Calculated properties

| formula | space group | functional | lightness (L*) | a* | b* | CIELAB chroma C* |
|---|---|---|---|---|---|---|
| TiIrSi | P6̄2m | DFT-r2SCAN | 76 | 2 | 4 | 4 |